DFT results

Crystal	Space group	Case	Theory	Remark	Result
H at O's lattice site in an m-ZrO2(010) stack between TiN(001) electrodes, excess O 5.5 nm⁻²	-	site coordinated to 1 Ti and 2 Zr, 2.0 Å from the electrode's surface plane at interface 1, 9.2×10¹³ cm⁻²	hybrid DFT (HSE06)	one site in one model; the defect moves or rebonds away from this site; includes another atom's leaving its site	electrons donated by the defect to the electrode (Bader) 1.58; Bader charge of the H atom 0.64 e
amorphous InGaZnO_x (In/Ga/Zn molar ratio 2/3/1)	-	O atom (bonded to 1 In and 2 Ga at 1.84 to 2.18 Å) (the higher in coupling of 2 such), quenched structure 2, no defects	DFT (r2SCAN)	such values missed their lab check; a learned potential made the glass	C_Q(¹⁷O) 5.24 MHz; η (EFG) 0.64
entrance-channel complex of the gas-phase WOCl4 + SiH3 → WOCl3 + SiH3Cl abstraction	-	2S+1 = 2	ωB97X-D3(BJ)	-	W–Cl separation for the bond that undergoes scission in the reaction 2.30 Å; Mayer bond order of the W–Cl bond broken in the reaction 1.05; Si–Cl distance (bond formed in the reaction) 3.29 Å; MBO of the Si–Cl bond that forms in the reaction 0.04
amorphous oxide of In and Ga in the atomic ratio 2:1	-	In atom (neighbours O at 2.16, 2.16, 2.20, 2.23, 2.27 and 2.27 Å; nearest metal In at 3.12 Å; 5.22 Å from the defect) at an O vacancy (charge +1; the missing O was bonded to 4 In; nearest metals In at 2.1 Å, In at 2.1 Å, In at 2.4 Å, In at 2.4 Å and Ga at 3.8 Å)	HSE06 on r²SCAN geometries	not checked against measurements; a learned potential made the glass; it may ionize in a larger cell; this method's Ga and In couplings were 30 to 70% too small in two measured radicals; the isotropic part lacks core polarization	isotropic hyperfine interaction with the indium-115 nucleus 54.1 MHz; ¹¹⁵In hyperfine coupling tensor principal component (smallest in magnitude) 52.7 MHz; principal ¹¹⁵In hyperfine coupling constant of intermediate magnitude 52.9 MHz; principal ¹¹⁵In hyperfine coupling constant of greatest magnitude 56.6 MHz
monoclinic Ga2O3	-	Be-for-Ga substitution, 1 × 10²⁰ defects per cm³ on tetrahedral gallium sites, each of charge -1, excluding scattering by free electrons and holes, mean over crystal directions	PBEsol (partly with r²SCAN force constants) + T-matrix and Boltzmann transport	the same calculation in r2SCAN missed its lab check on dopants that give free carriers; the change in the bonds probably reaches beyond the atoms calculated	κ_lat at room temperature with the defects modeled as pure mass disorder 16.2 W/(m·K)
zinc-blende SiGe	F-43m	Cd on Si's site, an ordered alloy, net spin 1 μB at charge -1 and 0 μB at charge -2	HISS	from an extrapolated curve; such barriers missed their lab check, and real ones can be far lower	E_b,n (classical, CC diagram, q = -1 before capture) 0.28 eV; hole capture barrier E_b (classical, CCD, initial charge state q = -2) 0.74 eV
non-crystalline Si3N4 with 4.3 surface NH2 and 4.3 surface NH per square nanometer	-	full inhibitor layer of benzenethiol (bound by PhSH + NH2* → C6H5S* + NH3), in-plane cell area 1.16 nm², areal density of 3.4 molecules/nm²	r²SCAN+rVV10	one patch of a glass that a learned potential made; the slab has a lower form; this layer may not form	mean interatomic distance of the S-Si bonds to the surface 2.17 Å; mean q_B of the largest adsorbed fragment of each molecule -0.71 e; μ_cell(inhibited) − μ_cell(uninhibited), positive for the positive end outward -0.42 e Å
Mo(C6H6) adsorbate on Mo(110)	-	-	rev-vdW-DF2	-	net atoms-in-molecules (AIM) charge of the adsorbate -1.05 e; work function change upon adsorption at one adsorbate per 1.12 nm² -0.88 eV; highest-frequency harmonic mode of the adsorbate 3067 cm⁻¹